[r²SCAN] interstitial O near the orthorhombic HfO2(100)/amorphous SiO2 interface, depth of 1.2 Å in amorphous SiO2 from interface 1, 2 O neighbor(s) in charge state +2, 1 Hf and 1 Si neighbor(s) in charge state -2 (remark: one site in one model; not converged with the cell's size; the same calculation in HSE06 missed its lab check): E(0/-2) − Ev, orthorhombic HfO2 = 1.67 eV